First-principles data

formula, space group, system, theory, result
VTi₃Si₂Ge₂, "Pmmm, orthorhombic", "neutral vanadium antisite on the titanium site (site 2 of 3), 32-atom cell", r2SCAN+D3(BJ), density of states within about 0.4 eV of the Fermi energy 0.597 states/eV per atom
Mg2LaPd, Cmcm, "(001) surface, 12.4 Å film", r2SCAN, E_surf 0.96 J/m^2
Mg₂SeTe (112̄0) surface, "R3̄m, rhombohedral", 6.0 Å film, LDA, E_vac − E_CBM 4.42 eV
NiBe₅MgO₈, "Immm, orthorhombic", -, HSE06, V/N 7.1 A^3/atom